DFT-HSE06 predicts that rhombohedral RbTa(BO3)2 (#148) has a calculated VBM–CBM gap of 4.6 eV.